Computed values

We ran HSEsol on C₄MoNb₂Ta (Cm, no. 8) and found that its atomic volume is 10.7 Å^3/atom.
When Cu2In3Sb2 (C2/m) is calculated with optPBE-vdW, the DOS within ~0.2 eV of EF is 0.385 states/eV per atom.